Computed values

Within r2SCAN, substitutional Sb on the Ge site in PtNi3GeSi3 (space group R3) (1-in-4 replacement) is found to have an avg. dopant–NN distance (13 neighbors) of 2.996 Å and a volumetric strain based on volume per atom of 6.332 %.